- ordered InAs$_{0.25}$P$_{0.75}$ (No. 221), uniaxial strain ∥ [110]: +2%: r2SCAN density of states within about 0.2 eV of the Fermi energy 0.556 states/eV per atom, strain energy per atom 2.502 meV atom⁻¹, uniaxial stress (+ tensile, − compressive) 1.852 GPa
- chalcopyrite CuInS2 (I-42d), +1.5% biaxial strain in the (001) plane: HSEsol computed direct gap E$_{g}$,dir 1.050 eV [observed: unstrained CuInS2 (I-42d): band gap = 1.55 eV (bulk)]
- WZrBaO$_{6}$ (No. 149): LDA (remark: doubtful: it includes the strain energy of another functional's geometry) heat of formation -3.2 eV/atom
- Se (No. 12), pressurized to 3 GPa: rVV10 density of states within about 0.2 eV of the Fermi energy 0.583 states/eV per atom, average v$_{F}$ 6.307 10⁵ m/s
- PdCo3Si4 (R3): r2SCAN volume per atom 11 Å^3/atom
- RuB2-type OsB$_{2}$, +2% biaxial strain parallel to (001), zero out-of-plane strain: PET-OMat-S (machine-learned potential) strain energy per atom 14.58 meV atom⁻¹, average in-plane stress (σ$_{xx}$ + σ$_{yy}$)/2 (tensile > 0) 11.93 GPa
- Ba$_{4}$SbBiO (No. 107): HSE06 effective mass of electrons 0.22 m_e
- InBi$_{2}$ScO$_{6}$ (No. 146): PBEsol unit-cell parameter a 5.771 Å, unit cell dimension c 14.46 Å, mass density 8.048 g cm⁻³, mean nearest-neighbor separation 2.131 Å, mean nearest-neighbour (NN) distance of bismuth for a coordination number of 6 2.391 Å
- SnAg$_{3}$F$_{7}$ (No. 8), pressurized to 4 GPa: DD-PBE0 computed direct gap E$_{g}$,dir 3.956 eV
- Y6Cr2InN3 (C2/m): MACE-MPA-0 (machine-learned potential) (remark: not the ground state) transverse wave speed c$_{T}$ in a polycrystalline solid 2.397 km s⁻¹, Debye temperature from elastic constants 291.9 K
- CdO (No. 160): r2SCAN (remark: doubtful: the gap is so narrow that the bands may be crossed or inverted) computed direct gap E$_{g}$,dir 0.124 eV [observed: CdO (Fm-3m): smallest direct gap = 2.26 eV (polycrystal, optical, degenerate n-type, annealed at 900 C, Burstein shifted, photocurrent spectroscopy)]
- LiBaAlSb2 (I-4m2): PET-OMat-S (machine-learned potential) heat of formation -0.7 eV/atom